compound, space group, system, method, result
Ba3Pd7Ga2, R-3m, -, r2SCAN, barium 5d density of states at the Fermi energy per eV per barium atom 0.30; palladium 4d density of states at the Fermi energy per eV per palladium atom 0.16; gallium 4s density of states at the Fermi energy per eV per gallium atom 0.066; gallium 4p density of states at the Fermi energy per eV per gallium atom 0.47
rhombohedral PdPt2Sn4, "R-3m, rhombohedral", 119Sn Mössbauer spectrum, r2SCAN, average isomer shift relative to CaSnO3 or SnO2 1.93 mm/s
rhombohedral AgCa4NaSn2, "R-3m, rhombohedral", -, r2SCAN, formation enthalpy -0.59 eV atom⁻¹
trigonal ILaTl, "P-3m1, trigonal", -, r2SCAN+rVV10, effective hole mass parallel to the ab plane 0.50 m_0; effective hole mass along the crystallographic c axis 1.1 m_0
cubic La7Sb, "Fm-3m, cubic", -, r2SCAN, average atomic basin volume of lanthanum from Bader analysis 32.0 Å³; average atomic basin volume of antimony from Bader analysis 42.5 Å³
monoclinic ordered K0.5Na1.5CuP, "Pm, monoclinic", -, HSE06, computed bandgap 1.33 eV
monoclinic Br2CCaN2Yb, "Cm, monoclinic", -, r2SCAN shifted to the HSE06 gap + spin-orbit coupling, computed blueshift of the absorption onset from the bandgap 0.04 eV; optical absorption edge at 10 μm⁻¹ (direct transitions only) 2.76 eV; α_dir(589 nm) 0.00 per μm; ideal solar cell efficiency for a 0.5 μm thick absorber with direct absorption only 9.2 %
trigonal ordered ZnSe0.5S0.5, "P3m1, trigonal", -, r2SCAN, effective hole mass parallel to the ab plane 0.70 m_0; effective hole mass along the crystallographic c axis 2.0 m_0
monoclinic LiPa2PuS4, "P2/m, monoclinic", -, r2SCAN, formation enthalpy -1.82 eV atom⁻¹
Sc2RhSi3, P63/mmc, -, r2SCAN, elastic constant C11 295 GPa; elastic constant C12 120 GPa; elastic constant C13 50.9 GPa; elastic constant C33 161 GPa; elastic constant C44 56.3 GPa
triclinic C20H18F8I2N4O2, "P-1, triclinic", -, r2SCAN+rVV10, n-type DOS effective mass 7.0 m_0; effective conduction band density of states (300 K) 4.7e+20 cm⁻³; E_CB2 − E_CB1 0.01 eV; effective hole mass 11 m_0; valence-band density-of-states effective mass 6.7 m_0; effective density of states in the valence band at room temperature 4.4e+20 cm⁻³
monoclinic TcC4H6S4, "C2/m, monoclinic", -, r2SCAN+rVV10 shifted to the HSE06 gap, refractive index along the b axis at 589 nm 2.01; refractive index at 589 nm for light polarized at 25° to a 2.44; refractive index at 61° from [001] at a wavelength of 589 nm 3.12
tetragonal AlCu4Y5, "P4/mmm, tetragonal", -, r2SCAN, reflectivity (450 nm) 41 %; reflectivity (550 nm) 46 %; reflectivity (633 nm) 48 %; reflectivity (650 nm) 48 %
tetragonal Ca2Ge4Pt3Sc, "P-4m2, tetragonal", -, r2SCAN, avg. Im ε_inter for λ from 800 to 2500 nm 29
cubic AlCr3, "Fm-3m, cubic", -, r2SCAN, formation enthalpy -0.11 eV atom⁻¹
monoclinic NaTe6, "C2/c, monoclinic", -, r2SCAN+rVV10, occupation n_5s per Te atom 1.9; centroid of the occupied Te 5s PDOS (E_F = 0) -11.37 eV; occupation n_5p per Te atom 4.1; centroid of the occupied Te 5p PDOS (E_F = 0) -3.03 eV
LaRh4Cu, P-6m2, -, r2SCAN, mean atomic volume 16.9 Å^3/atom
orthorhombic GaPd3, "Cmcm, orthorhombic", -, r2SCAN, nearest-neighbour bond length d(Pd–Ga) 2.53 Å
VCoGa5, P4/mmm, -, r2SCAN, bare plasma frequency ω_pl 3.75 eV; rms electron group velocity at E_F 4.23 ×10⁵ m/s; figure of merit ρ_0λ 16.2 ×10⁻¹⁶ Ω m²; lowest free-carrier plasma energy 2.67 eV; largest principal value of ω_p 4.19 eV; product of bulk resistivity and mean free path (ρ_0λ) along the optimal axis 13.5 ×10⁻¹⁶ Ω m²
orthorhombic LaPt4Si, "Cmcm, orthorhombic", -, r2SCAN, reflectivity (450 nm) 52 %; reflectivity (550 nm) 54 %; reflectivity (633 nm) 54 %; reflectivity (650 nm) 54 %
triclinic C3H11N6O3PS2, "P-1, triclinic", -, r2SCAN+rVV10, "bulk modulus divided by modulus of rigidity 2.16; longitudinal acoustic velocity 4.10 km/s; transverse sound velocity 2.19 km/s; Debye velocity 2.45 km/s; Θ_D 337 K; κ_ph,min 1.0 W m⁻¹ K⁻¹"
LaCoSi, P4/nmm, -, r2SCAN+rVV10, average atomic basin volume of lanthanum from Bader analysis 25.3 Å³; average atomic basin volume of cobalt from Bader analysis 13.6 Å³; average atomic basin volume of silicon from Bader analysis 20.2 Å³
cubic Cu6MgO8, "Fm-3m, cubic", -, r2SCAN, shear modulus 39.5 GPa; Young's modulus 109 GPa; negative ratio of transverse to axial strain 0.38; crystallographic density D_x 4.86 g/cc; hydrostatic bulk modulus 149 GPa; universal elastic anisotropy index 0.02
trigonal HNiSiTh, "P3m1, trigonal", -, r2SCAN, average atomic basin volume of thorium from Bader analysis 20.8 Å³; average atomic basin volume of nickel from Bader analysis 14.4 Å³; average atomic basin volume of silicon from Bader analysis 19.9 Å³; average atomic basin volume of hydrogen from Bader analysis 5.1 Å³